According to r2SCAN on r2SCAN+rVV10 geometries, an Al atom (bonded to C, and to O of the surface) of intact adsorbed AlMe on hydroxylated α-cristobalite SiO2(101) (single silanols, 4.9 OH/nm²) (surface concentration Γ = 0.61 nm⁻²) has a Bader charge of Al (ground state) of 1.04 e, a Bader charge of Al (with the core hole, counting its charge) of 1.37 e and an adsorbate's gain of Bader electrons with the core hole (which overstates the charge transfer) of 0.38.
According to PBEsol ΔSCF on r2SCAN+rVV10 geometries, an N atom (in C6H16NSi; bonded to 2 C and Si, and to Ga of the surface) of reacted SiH3(NiPr2) (split into C6H16NSi (on Ga and O) and H (on Zn)) on clean a-InGaZnO4 slab (surface concentration Γ = 0.86 nm⁻²) (remark: not checked against measurements; one small patch, and a learned potential made the glass; other products may be lower) has a core-level N 1s binding-energy shift (relative to N bonded to 2 C and Si in gaseous SiH3(NiPr2)) of 1.91 eV.